{"compound": "LaAgCdSb2", "space_group": "No. 156", "system": "at 1 GPa", "method": "PET-OMat-S+D3(BJ) (machine-learned potential)", "lowest optical-branch frequency at the BZ center (negative for an imaginary mode) [1/cm]": 45.01}
{"compound": "Bi2SSeCl2", "space_group": "No. 8", "method": "r2SCAN+D3(BJ)", "calculated VBM–CBM gap [eV]": 1.69}
{"compound": "TiSi2-type RuAl2", "system": "+0.5% biaxial strain in the (100) plane", "method": "MACE-MPA-0 (machine-learned potential)", "remark": "without LO-TO splitting", "ω_max(Γ) [1/cm]": 370}
{"compound": "AlNbO4", "space_group": "Pnc2", "system": "+2.4% uniaxial strain along [100], other dimensions held", "method": "TM", "calculated lowest direct band-gap energy E_dir [eV]": 3.303}
{"compound": "TiMo5Al2C4", "space_group": "No. 156", "method": "mBEEF", "density of states within about 0.4 eV of the Fermi energy [states/eV per atom]": 0.636}
{"compound": "BaCaAu2P2", "space_group": "No. 164", "method": "PBEsol", "V/N [Å³ per atom]": 22.4}
{"compound": "ZnCd2Al2S6", "space_group": "No. 1", "method": "SG4", "V/N [Å³ per atom]": 22.5}
{"compound": "CaMgS2", "space_group": "No. 166", "method": "PET-OMAD-S (machine-learned potential)", "bulk elastic modulus [GPa]": 68}
{"compound": "K2SrNi2S4", "space_group": "No. 12", "method": "r2SCAN", "density of states within about 0.4 eV of the Fermi energy [states/eV per atom]": 0.401, "degree of spin polarisation around EF [%]": -22.68, "highest spin moment of any atom [μ_B]": 1.156}
{"compound": "BiCu2Sn4", "space_group": "No. 166", "method": "PBEsol", "remark": "without LO-TO splitting", "ω_max(Γ) [1/cm]": 161}
{"compound": "N3Cl", "space_group": "No. 36", "system": "at 4 GPa", "method": "rVV10", "calculated VBM–CBM gap [eV]": 1.66}
{"compound": "ScInN2", "space_group": "No. 166", "system": "at 4 GPa", "method": "PBEsol", "calculated VBM–CBM gap [eV]": 1.84}
{"compound": "Pb5SSe4", "space_group": "No. 12", "method": "PBEsol", "remark": "without LO-TO splitting", "ω_max(Γ) [1/cm]": 181}
{"compound": "CdZnPb2As4", "space_group": "I-4", "system": "on the lattice of CdZnPb2Sb4", "method": "PET-OMAD-S (machine-learned potential)", "remark": "without LO-TO splitting", "ω_max(Γ) [1/cm]": 153}
{"compound": "Ir5Pt3", "space_group": "No. 123", "system": "at 7.5 GPa", "method": "PBEsol", "V/N [Å³ per atom]": 14.1}
{"compound": "Cu3InFe2S6", "space_group": "No. 5", "method": "r2SCAN", "remark": "not the ground state", "calculated VBM–CBM gap [eV]": 0.00}